Computed values

crystal; space group; system; theory; result
tetragonal scheelite BiVO4; I41/a; under biaxial strain of +2% in the (001) plane, other dimensions fixed; PBEsol; "energy relative to the unstrained cell 9.846 meV/atom; mean in-plane stress, positive in tension 5.960 GPa"
ZnGeO3 ilmenite; -; (11-20) plane strained biaxially by +1.5%; r²SCAN; "energy relative to the unstrained cell 4.398 meV/atom; mean in-plane stress, positive in tension 4.603 GPa"
TeO3; R-3c; +3% uniaxial strain along [0001]; PET-OMAD-S (machine-learned potential); "energy relative to the unstrained cell 5.335 meV/atom; uniaxial stress, positive in tension 4.773 GPa"
MgCdSi2As4; I-4; +1.2% axial strain in the [110] direction; PET-MAD-S 1.6 (machine-learned potential); "energy relative to the unstrained cell 0.900 meV/atom; uniaxial stress, positive in tension 0.973 GPa"
rhombohedral WS2; -; strained +6.75% in shear between [11-20] and [0001]; vdW-DF-cx; "energy relative to the unstrained cell 5.322 meV/atom; shear stress 1.381 GPa"
LiLa2AuO2Te2; P-4m2; (001) plane strained biaxially by +1.5%; MS-B86bl; "energy relative to the unstrained cell 3.161 meV/atom; mean in-plane stress, positive in tension 1.648 GPa"
SrNiTeO6; P312; under biaxial strain of +3.6% in the (0001) plane, other dimensions fixed; SevenNet-0+D3(BJ) (machine-learned potential); "energy relative to the unstrained cell 24.76 meV/atom; mean in-plane stress, positive in tension 7.054 GPa"
Ba3In2O6; I4/mmm; -2% biaxial strain in the (110) plane; BEEF-vdW; "energy relative to the unstrained cell 8.762 meV/atom; mean in-plane stress, positive in tension -3.790 GPa"